Calculated properties

| Crystal | Symmetry | System | Theory | D(E) averaged from about 0.4 eV below to about 0.4 eV above E$_{F}$ [states/eV per atom] | Maximum local spin moment [Bohr magnetons] | Maximum absolute local orbital moment [Bohr magnetons] |
|---|---|---|---|---|---|---|
| Mn$_{2}$Ge | P6$_{3}$/mmc, No. 194 | FM | PBEsol+SOC | 0.960 | 2.182 | 0.045 |